First-principles data

Within DFT-r2SCAN, a neutral aluminum-on-iridium antisite defect (Al_{Ir}) (next to 4 Al and 8 Ir) in tetragonal Ir6InAl (space group P4/mmm, tetragonal) (32-site supercell) is found to have a N(E) within ~0.4 eV of E_F of 0.904 states/eV per atom.
A neutral nickel-site vacancy (V_{Ni}) (site 2 of 4) in monoclinic Ni4AuAgIn6 (space group P2/m, monoclinic) (36-site supercell) was studied in r2SCAN+rVV10, where its N(E) within ~0.4 eV of E_F equals 0.445 states/eV per atom.
A neutral Ge vacancy in LaZnRhGe2 (space group I-4m2) (25-atom cell) was studied in DFT-HSE06, where its N(E) within ~0.4 eV of E_F equals 0.436 states/eV per atom.
Within DFT-PBEsol, a neutral copper-on-nickel antisite defect (Cu_{Ni}) in tetragonal NiCu3 (space group I4/mmm, tetragonal) (32-site supercell) is found to have a N(E) within ~0.4 eV of E_F of 0.539 states/eV per atom.
Within r2SCAN-L, orthorhombic CdTiAlGa (space group Pmm2, orthorhombic) is found to have a N(E) within ~0.4 eV of E_F of 0.373 states/eV per atom.
A neutral C interstitial in HfNbN2 (space group P-6m2) (48-atom cell) was studied in DFT-PBEsol, where its N(E) within ~0.4 eV of E_F equals 0.298 states/eV per atom.
Within r2SCAN+SOC, Mg2NiAg (space group P4/mmm) is found to have a N(E) within ~0.4 eV of E_F of 0.402 states/eV per atom.
Within r2SCAN+D3(BJ)+SOC, a fluorine-for-nitrogen substitution (F_{N}) (next to 2 Hf, 3 Nb and 1 Zr) in monoclinic HfZrNb2N4 (space group C2/m, monoclinic) (doped with 4.17% fluorine) is found to have a N(E) within ~0.4 eV of E_F of 0.276 states/eV per atom.